{"formula": "substrate-free HfO2 film with a thickness of 6 cation layers, cut parallel to the (001) plane of the polar Pca21 crystal", "case": "polarization along c, 1×2 surface cell, positive and negative polar surfaces bearing 2 OH⁻ and 2 H⁺ respectively, Ba-doped (1 on Hf sites, with 1 O vacancy, per 52 Å² cell), dopants in the surface cation layer on the negative side", "xc": "PBEsol on r2SCAN+rVV10 geometries", "remark": "not checked against measurements", "solution energy (taking up rock-salt BaO and giving off monoclinic HfO2) [eV per Ba]": -2.177}